DFT results

1. substitutional Cl_O in the TiN(001)-electrode/a-HfO2/TiN(001)-electrode stack, mixed Hf/Ti site (2 Hf, 1 Ti), 2.4 Å from the electrode's outermost plane at interface 1, 8.6×10¹³ cm⁻²: DFT-HSE06 (remark: one site in one model; includes a wider rearrangement of the stack; not checked against measurements) ΔE_f at the gate-electrode Fermi level, Cl2 and O2 molecules as references 4.60 eV